formula, symmetry, system, method, remark, result
Al2Ti, "Cmmm, #65", "off-stoichiometric with 0.2 at% extra Ti, axes chosen so that a < b", RPBE + dilute-defect thermodynamics, the same calculation in r2SCAN missed its lab check on diffusion in compounds, "effective Arrhenius activation energy at 300 °C for vacancy-mechanism diffusion along [010] via V_Al, vacancy formation included 2.72 eV; effective Arrhenius activation energy at 300 °C for vacancy-mechanism diffusion along [010] via V_Ti, vacancy formation included 4.17 eV; effective activation energy for diffusion along b via the Ti antisite-vacancy pair at 300 °C (formation + migration) 2.78 eV; effective activation energy for diffusion via Al interstitials along the b axis at 300 °C (formation + migration) 5.66 eV"
amorphous In-Zn oxide (In:Zn = 5:1), -, "In atom (bonded to 6 O; 3.58 Å from the defect) at interstitial H (charge -1; as a hydroxyl; nearest metals In at 2.4 Å, In at 2.6 Å, In at 2.6 Å, In at 2.9 Å and In at 3.0 Å)", DFT-r2SCAN, "such values missed their lab check, which had only other elements; a learned potential made the glass; it may ionize in a larger cell; metals trap two of the electrons, and in HSE06 such forms are almost never as stable as charge +1; includes a lasting rearrangement of the glass", ¹¹⁵In NQCC (C_Q) 139 MHz; EFG asymmetry parameter η 0.35
"MeOH adsorbed on Si(110), with one H on each top Si atom", -, "intact molecule, surface coverage 0.80 nm^-2", rev-vdW-DF2//r2SCAN+rVV10, not checked against measurements, "adsorption energy, negative when adsorption is favourable -0.20 eV"
a-SiO2 with a surface OH coverage of 4.1 per nm², -, "reaction O-H* + Ru(tmm)(CO)3 → O-Ru(CO)3(tmm·H)* (Ru(tmm)(CO)3 = tricarbonyl(trimethylenemethane)ruthenium) at a full inhibitor layer of trimethoxy(phenyl)silane (bound by SiPh(OMe)3 + H* → SiC8H11O2* + CH4O; 2.1 per nm²), less one molecule per cell,, 1.45 nm² supercell", r2SCAN+rVV10, "not checked against measurements; from a constrained structure, not a true saddle; one patch of a glass that a learned potential made; the reference layer relaxed to a lower form; the slab has a lower form", "transition-state energy referenced to the reactants at infinite separation 0.88 eV; activation barrier from the adsorbed state 1.66 eV; inhibitor-induced shift in transition-state energy (inhibited minus uninhibited surface, each at its best site) 0.71 eV"
gas-phase reaction InMe2(NEtMe) → InMe2(NHMe) + C2H4, -, -, transition-state theory on PBE0-D3(BJ), not checked against measurements, log10 of the high-pressure-limit rate constant in s⁻¹ at 200 °C -14.9; log10 of the high-pressure-limit rate constant in s⁻¹ at 300 °C -9.9; log10 of the high-pressure-limit rate constant in s⁻¹ at 400 °C -6.5
Al/Ni-terminated NiAl(110) with one Al atom 2.1 Å below the surface replaced by Ni, -, -, BEEF-vdW on rescaled rev-vdW-DF2 geometries, the same calculation in rev-vdW-DF2 missed its lab check on pure metals, "substitutional incorporation energy of Ni from its ferromagnetic elemental solid, with the displaced Al placed in solid Al 1.15 eV; energy of the impurity at this site relative to the same kind of site 4.2 Å deep (negative means more stable here) 0.07 eV"
melt-quenched amorphous InGaZnO4 (quench rate 270 K/ps), -, "O atom (bonded to 2 Ga and 1 Zn; to 1 In, 1 Ga and 1 Zn without the defect; 2.47 Å from the defect) at an O vacancy holding one H (charge -1; as H on metal; the missing O was bonded to 1 In, 1 Ga and 1 Zn; nearest metals Zn at 1.6 Å, In at 2.0 Å, Ga at 2.5 Å, Zn at 3.1 Å and Zn at 3.5 Å)", DFT-r2SCAN, "not checked against measurements; a learned potential made the glass; it may ionize in a larger cell; metals trap two of the electrons, and in HSE06 such forms are almost never as stable as charge +1; includes a lasting rearrangement of the glass; without the cell's charged background, about 0.2 eV higher per unit of positive charge; with the core hole its sign may differ", initial-state contribution to the O 1s binding energy shift from the average over O atoms in the defect-free film -0.42 eV; defect-induced initial-state shift in the O 1s binding energy of the same atom 0.12 eV
Ga in place of one W atom 4.6 Å below the W(100) surface, -, -, r2SCAN+rVV10 on rescaled rev-vdW-DF2 geometries, the same calculation in rev-vdW-DF2 missed its lab check on pure metals, "E_subst for Ga replacing W, with μ(Ga) = E(GaH3, gas) − (3/2)E(H2, gas) and μ(W) = E(solid W) per atom -0.49 eV"
an extra Ag atom in amorphous TiN, -, "relaxed from the largest voids, mean over sites", DFT-r2SCAN, not checked against measurements; a learned potential made the glass; the glass settled further at some sites, insertion energy relative to bulk Ag 1.96 eV
aqueous half-reaction [Ru(OH)5(H2O)]⁻ + H⁺ + e⁻ ⇌ [Ru(OH)4(H2O)2]⁻, -, -, ωB97M-V/SMD//B3LYP-D4 with 12 explicit outer waters, the method's mean absolute error on like measurements is 0.19 V, E°_red (vs. SHE) 0.81 V
F-covered Nb(110) (7.3 F atoms per nm² on the terrace), -, "etch step *NbF2 + *F → NbF3(g) (the Nb is an adatom, and takes F from the terrace), 1.23 nm² surface cell", r2SCAN+rVV10, not checked against measurements; the open-shell product is less sure, overall reaction energy to the desorbed products 4.09 eV; desorption energy of the product molecule 3.37 eV
monoclinic HfO2, P21/c, "Mn on Hf's site, charge -2, spin 5/2, about C1 symmetry, nucleus: O with 2 Hf at 1.98 to 1.99 Å and 1 Mn at 2.24 Å, 2.24 Å from the atom with the most spin", PBEsol on HSE06 geometries, -, isotropic part of the ¹⁷O hyperfine tensor -7.12 MHz; ¹⁷O anisotropic hfi parameter (A∥ − a)/2 -1.49 MHz; spin density integrated over the atom's Voronoi cell 0.056 electrons
MgF2(110) surface, -, "reaction Mg(HCOO)2* → Mg vacancy + Mg(HCOO)2(g) at a top Mg atom (originally bonded to 5 F), 1.58 nm² surface cell", ωB97M-V//r2SCAN+rVV10, not checked against measurements; a state may be metastable, E_des of the etch product 5.37 eV
"a free-standing (0001) film of 8 cation layers cut from α (corundum, R-3c) Al2O3", -, "indexed on a 4.8 × 4.8 × 13.0 Å cell, with 1 HF taken up on each face per 20 Å² cell", r2SCAN+rVV10, not checked against measurements, "Δd_1,2/d_bulk (cation layers counted from the surface, average of both surfaces) -8.1 %; Δd_2,3/d_bulk (cation layers counted from the surface, average of both surfaces) 2.4 %; Δd_3,4/d_bulk (cation layers counted from the surface, average of both surfaces) -0.2 %; Δd_4,5/d_bulk (cation layers counted from the surface, average of both surfaces) -0.2 %"
amorphous In-Ga-Zn-O (In:Ga:Zn = 3:1:1), -, "O atom (bonded to 3 In and 1 Zn; 3.25 Å from the defect) at an O vacancy holding one H (charge -1; as H on metal; the missing O was bonded to 2 In and 1 Zn; nearest metals Ga at 1.1 Å, Zn at 1.8 Å, Zn at 2.0 Å, In at 3.3 Å and Zn at 3.4 Å)", DFT-r2SCAN, "not checked against measurements; a learned potential made the glass; it may ionize in a larger cell; metals trap two of the electrons, and in HSE06 such forms are almost never as stable as charge +1; without the cell's charged background, about 0.2 eV higher per unit of positive charge; with the core hole its sign may differ", initial-state contribution to the O 1s binding energy shift from the average over O atoms in the defect-free film 0.41 eV; defect-induced initial-state shift in the O 1s binding energy of the same atom 0.04 eV
amorphous Si3N4, -, "reaction Si-N + NH3 → Si-NH2 + H-N of one molecule with one Si-N bond, at one 1.74 Å bond picked as typical, with the attacked Si bonded to 4 N, and the leaving N to 3 Si at angles of 118° and 124° to the bond", rev-vdW-DF2 on r2SCAN+rVV10 geometries, not checked against measurements; a learned potential made the glass; other bonds change too, energy of the pre-reaction complex relative to the gas-phase molecule and the bare glass 1.82 eV